DFT results

GGA-PBE gives orthorhombic potassium calcium trifluoride [No. 62] a volume of 17.3 Å³ per atom.
PBE+U predicts that tetragonal MnCrAsO6 [No. 102] has a volume of 9.8 Å³ per atom.